{"compound": "monoclinic Ba₄Ge₃O₁₀", "space_group": "#15", "method": "r2SCAN", "enthalpy of formation [eV/atom]": -2.6}
{"compound": "trigonal CaGaAlSi", "space_group": "#164", "method": "r2SCAN", "average formation energy E_f for a vacancy set [eV]": 1.93}